Computed values

A surface Ti atom (bonded to 3 N, and to 2 O of the adsorbate; 0.1 Å above the adsorbate-free surface's top heavy atom) beside reacted RuO4 (split into Ru (on Ti) and 4 × O (on Ti)) on bare TiN(111), ending in Ti (adsorbed at a surface density of 1.08 × 10¹⁴ per cm²) was studied in PBEsol ΔSCF on r2SCAN+rVV10 geometries (remark: its lab check passed, but had no case like this; other products may be lower), where its XPS chemical shift of Ti 2p3/2 from the substrate component equals 0.07 eV. Within r2SCAN ΔSCF on r2SCAN+rVV10 geometries, a Ti atom (in C11H19O2Ti; bonded to 2 O and 5 C, and to O of the surface) of the adsorbed product of the step O-Ti(C5Me5)(OMe)2* + H2O → O-Ti(C5Me5)(OH)(OMe)* + MeOH (earlier: Ti(C5Me5)(OMe)3 binds at O-H and loses OMe as MeOH) on hydroxylated anatase TiO2(001), with 4.7 terminal OH per nm² (coverage 0.78 per nm²) (remark: not checked against measurements; the real surface's full reconstruction is left out; the product may have lower forms; less sure for a transition metal in a compound) is found to have a core-level Ti 2p3/2 binding-energy shift (relative to Ti bonded to 3 O and 5 C in gaseous Ti(C5Me5)(OMe)3) of 0.96 eV, an initial-state part of the Ti 2p3/2 shift (relative to Ti bonded to 3 O and 5 C in gaseous Ti(C5Me5)(OMe)3) of 1.97 eV and a final-state (screening) part of the Ti 2p3/2 shift (relative to Ti bonded to 3 O and 5 C in gaseous Ti(C5Me5)(OMe)3) of -1.01 eV.